First-principles data

Within PBEsol on r2SCAN geometries, Ti impurity in zirconium disilicide (ZrSi<sub>2</sub>) (#63) (rich limits set by the pure elements or spontaneous vacancies, ignoring other compounds) (remark: the same calculation in r2SCAN missed its lab check) is found to have an equilibrium E<sub>a</sub> for Zr-vacancy-assisted diffusion from the ground-state site, Zr-rich of 9.66 eV and an equilibrium E<sub>a</sub> for Zr-vacancy-assisted diffusion from the ground-state site, Si-rich of 6.50 eV.

Sb impurity in zirconium nitride (ZrN) (#225) (rich limits set by the pure elements or spontaneous vacancies, ignoring other compounds) was studied in optB86b-vdW on r2SCAN geometries (remark: the same calculation in r2SCAN missed its lab check), where its equilibrium E<sub>a</sub> for Zr-vacancy-assisted diffusion from the ground-state site, Zr-rich equals 7.27 eV, its equilibrium E<sub>a</sub> for N-vacancy-assisted diffusion from the ground-state site, Zr-rich equals 2.99 eV, its equilibrium E<sub>a</sub> for Zr-vacancy-assisted diffusion from the ground-state site, N-rich equals 3.83 eV and its equilibrium E<sub>a</sub> for N-vacancy-assisted diffusion from the ground-state site, N-rich equals 10.82 eV.